Calculated properties

Task: estimate the r2SCAN result for a Co interstitial in Ta1 W1 (Fd-3m).
Answer: V(host + one Co atom) − V(host) 18.7 Å^3 and difference in total cell magnetic moment (with minus without one interstitial Co atom) 0.00 Bohr magnetons